DFT results

GaScAlYN4 (space group Cm) was studied in DFT (LDA) (remark: doubtful: it includes the strain energy of another functional's geometry), where its mixing energy relative to Y2ScGaN4 and Al2ScGaN4 in the Cm structure equals 78.89 meV per atom.